Simulation summary

Pt3TeSOSe3 (Cm) was studied in r2SCAN+rVV10, where its average nearest-neighbor distance around S (CN = 3) equals 2.374 angstrom and its average nearest-neighbor distance around O (CN = 3) equals 2.212 angstrom. SrIrZn intermetallic (Imma) was studied in HISS+SOC, where its density of states N(E) averaged over approximately E_F ± 0.2 eV equals 0.416 states/eV per atom. Within optB88-vdW, bismuth indium selenide (Bi3InSe6) (R3m) (remark: without LO-TO splitting) is found to have a highest Γ-point phonon frequency of 179 cm⁻¹. Within DFT (r2SCAN), RuIr intermetallic (P4/nmm) is found to have a ρ(300 K) of 8.0 micro-ohm cm.